Computed values

LAK on r2SCAN geometries run on amorphous In-Ga-O with In:Ga = 1:2, O atom (bonded to 2 In and 2 Ga; 3.40 Å from the defect) at interstitial H (charge +1; as a hydroxyl; nearest metals Ga at 2.3 Å, Ga at 2.5 Å, Ga at 2.6 Å, In at 2.8 Å and In at 2.9 Å) (remark: such values missed their lab check; a learned potential made the glass) finished: ¹⁷O NMR quadrupolar coupling parameter C_Q = 1.48 MHz
LAK on r2SCAN geometries run on amorphous In-Ga-Zn-O (In:Ga:Zn = 2:1:2), O atom (bonded to 2 In and 1 Ga; 2.98 Å from the defect) at an O vacancy holding one H (charge +1; as H on metal; the missing O was bonded to 3 In and 1 Zn; nearest metals In at 1.8 Å, Zn at 2.0 Å, In at 2.2 Å, Ga at 3.5 Å and Zn at 3.7 Å) (remark: such values missed their lab check; a learned potential made the glass; includes a lasting rearrangement of the glass) finished: ¹⁷O NMR quadrupolar coupling parameter C_Q = 4.50 MHz
r2SCAN with semicore states run on amorphous In-Ga-Zn-O (In:Ga:Zn = 1:4:1), O atom (bonded to 1 In and 2 Ga at 1.84 to 2.16 Å), defect-free, melt-quenched sample 5 (remark: such values missed their lab check; a learned potential made the glass) finished: ¹⁷O NMR quadrupolar coupling parameter C_Q = 6.13 MHz
DFT-r2SCAN run on amorphous In-Ga-Zn oxide (In:Ga:Zn = 2:3:1), O atom (neighbours Ga at 1.82 Å (which has 4 O), In at 2.13 Å (5 O), In at 2.15 Å (6 O); 3.06 Å from the defect) at interstitial H (charge -1; as H on metal; nearest metals In at 1.9 Å, In at 2.0 Å, Ga at 2.7 Å, In at 3.1 Å and Zn at 3.2 Å) (remark: such values missed their lab check; a learned potential made the glass; usually not the lowest form at this charge; includes a lasting rearrangement of the glass) finished: ¹⁷O NMR quadrupolar coupling parameter C_Q = 4.84 MHz, asymmetry parameter η of the electric field gradient tensor = 0.40
DFT-r2SCAN run on amorphous In-Ga-O with In:Ga = 3:1, O atom (bonded to 4 In; 2.89 Å from the defect) at interstitial H (charge -1; as H on metal; nearest metals In at 1.8 Å, In at 2.0 Å, Ga at 2.9 Å, In at 3.1 Å and In at 3.3 Å) (remark: such values missed their lab check; a learned potential made the glass; usually not the lowest form at this charge; the sign means little, as η is near 1) finished: ¹⁷O NMR quadrupolar coupling parameter C_Q = -1.54 MHz, asymmetry parameter η of the electric field gradient tensor = 0.98
LAK on r2SCAN geometries run on amorphous In-Ga-O with In:Ga = 2:1, O atom (bonded to 1 In and 2 Ga at 1.85 to 2.09 Å), defect-free, melt-quenched sample 3 (remark: such values missed their lab check; a learned potential made the glass) finished: ¹⁷O NMR quadrupolar coupling parameter C_Q = 5.63 MHz
r2SCAN with semicore states run on amorphous In-Ga-Zn-O (In:Ga:Zn = 1:2:1), O atom (bonded to 2 In and 1 Ga at 1.82 to 2.09 Å), defect-free, melt-quenched sample 8 (remark: such values missed their lab check; a learned potential made the glass) finished: ¹⁷O NMR quadrupolar coupling parameter C_Q = 5.20 MHz
HSE06 on r2SCAN geometries run on amorphous Ga-Zn-O with Ga:Zn = 1:1, O atom (bonded to 1 Ga and 2 Zn; 2.80 Å from the defect) at an O vacancy holding two H (charge +2; as one H on metal and a hydroxyl; the missing O was bonded to 2 Ga and 1 Zn; nearest metals Ga at 1.8 Å, Zn at 2.2 Å, Ga at 2.9 Å, Zn at 3.1 Å and Ga at 3.2 Å) (remark: such values missed their lab check; a learned potential made the glass) finished: ¹⁷O NMR quadrupolar coupling parameter C_Q = 4.88 MHz
DFT-r2SCAN run on amorphous Ga-Zn-O with Ga:Zn = 2:1, O atom (bonded to 2 Ga and 1 Zn; 3.93 Å from the defect) at interstitial H (charge -1; as a hydroxyl; nearest metals Ga at 2.2 Å, Ga at 2.2 Å, Zn at 2.4 Å, Ga at 2.9 Å and Ga at 3.1 Å) (remark: such values missed their lab check; a learned potential made the glass; metals trap two of the electrons) finished: ¹⁷O NMR quadrupolar coupling parameter C_Q = 5.88 MHz, asymmetry parameter η of the electric field gradient tensor = 0.19
HSE06 on r2SCAN geometries run on amorphous In-Ga-O with In:Ga = 1:1, O atom (bonded to 2 In and 2 Ga; 3.58 Å from the defect) at an O vacancy (charge 0; the missing O was bonded to 3 In and 1 Ga; nearest metals Ga at 1.5 Å, In at 2.0 Å, In at 2.4 Å, In at 2.5 Å and Ga at 3.5 Å) (remark: such values missed their lab check; a learned potential made the glass) finished: ¹⁷O NMR quadrupolar coupling parameter C_Q = -1.86 MHz
HSE06 on r2SCAN geometries run on amorphous In-Zn oxide (In:Zn = 1:2), O atom (bonded to 1 In and 4 Zn; 1.98 Å from the defect) at interstitial H (charge +1; as a hydroxyl; nearest metals Zn at 2.4 Å, Zn at 2.5 Å, Zn at 2.5 Å, In at 2.6 Å and Zn at 2.6 Å) (remark: such values missed their lab check; a learned potential made the glass; the sign means little, as η is near 1) finished: ¹⁷O NMR quadrupolar coupling parameter C_Q = 1.34 MHz
HSE06 on r2SCAN geometries run on amorphous In-Zn oxide (In:Zn = 5:1), O atom (bonded to 3 In and 1 Zn; 2.90 Å from the defect) at interstitial H (charge +1; as a hydroxyl; nearest metals In at 2.6 Å, In at 2.6 Å, In at 2.6 Å, In at 2.8 Å and Zn at 2.8 Å) (remark: such values missed their lab check; a learned potential made the glass; includes a lasting rearrangement of the glass) finished: ¹⁷O NMR quadrupolar coupling parameter C_Q = 2.68 MHz
r2SCAN with semicore states run on amorphous In-Ga-Zn-O (In:Ga:Zn = 5:1:3), O atom (bonded to 1 In, 1 Ga and 1 Zn at 1.85 to 2.07 Å), defect-free, melt-quenched sample 6 (remark: such values missed their lab check; a learned potential made the glass) finished: ¹⁷O NMR quadrupolar coupling parameter C_Q = 4.07 MHz
DFT-r2SCAN run on amorphous Ga-Zn-O with Ga:Zn = 1:5, O atom (bonded to 1 Ga and 2 Zn; 2.58 Å from the defect) at an O vacancy holding one H (charge -1; as H on metal; the missing O was bonded to 1 Ga and 3 Zn; nearest metals Ga at 1.6 Å, Zn at 1.7 Å, Zn at 2.1 Å, Zn at 2.2 Å and Zn at 3.0 Å) (remark: such values missed their lab check; a learned potential made the glass; it may ionize in a larger cell; metals trap two of the electrons, and in HSE06 such forms are almost never as stable as charge +1) finished: ¹⁷O NMR quadrupolar coupling parameter C_Q = 4.91 MHz, asymmetry parameter η of the electric field gradient tensor = 0.37
DFT-r2SCAN run on amorphous In-Ga-Zn-O (In:Ga:Zn = 1:1:4), O atom (bonded to 1 Ga and 3 Zn; 2.78 Å from the defect) at interstitial H (charge -1; as a hydroxyl; nearest metals Zn at 2.5 Å, Zn at 2.7 Å, Zn at 2.8 Å, Zn at 2.8 Å and Ga at 3.0 Å) (remark: such values missed their lab check; a learned potential made the glass; metals trap two of the electrons, and in HSE06 such forms are almost never as stable as charge +1) finished: ¹⁷O NMR quadrupolar coupling parameter C_Q = 3.46 MHz, asymmetry parameter η of the electric field gradient tensor = 0.89
LAK on r2SCAN geometries run on amorphous In-Zn-O with In:Zn = 1:3, O atom (bonded to 2 In and 2 Zn; 2.53 Å from the defect) at an O vacancy holding one H (charge -1; as H on metal; the missing O was bonded to 1 In and 3 Zn; nearest metals In at 1.5 Å, Zn at 1.8 Å, Zn at 1.9 Å, Zn at 2.2 Å and In at 3.3 Å) (remark: such values missed their lab check; a learned potential made the glass; it may ionize in a larger cell; metals trap two of the electrons, and in HSE06 such forms are almost never as stable as charge +1) finished: ¹⁷O NMR quadrupolar coupling parameter C_Q = -1.92 MHz